| Compound | Space group | System | Method | Remark | ΔE_f [eV per atom] |
|---|---|---|---|---|---|
| LaPd₂ | Fd3̄m | - | PBEsol | doubtful: two programs disagree under PBEsol | -0.78 |
| Rb₂KAu₃Bi₂ | R3̄m | - | MS0 | doubtful: it includes the strain energy of another functional's geometry | -0.38 |
| ZrPt2 | Immm | - | r2SCAN+rVV10 | - | -1.07 |
| La₃Mn₂O₇ | I4/mmm | - | PBEsol | doubtful | -2.76 |
| Sc5PdGa4 | P4/mmm | - | r2SCAN | - | -0.72 |
| SrCa2In2As4 | P1 | P1 order | PBEsol | - | -0.78 |
| K2PdF3I | Amm2 | - | HSE06 | - | -2.01 |
| VWB₂ | Amm2 | - | r2SCAN+rVV10 | doubtful: it includes the strain energy of another functional's geometry | -0.70 |
| Ti₃Al₄ | I4/mmm | - | r2SCAN | - | -0.23 |
| Ag2SnSe2Te | Cmc21 | - | HSE06 | - | -0.29 |
| Mo₂Sn₃Se₁₀ | C2/m | - | r2SCAN+rVV10 | - | -0.38 |
| W₃VN₄ | Fmm2 | - | SevenNet-l3i5 (machine-learned potential) | - | -0.39 |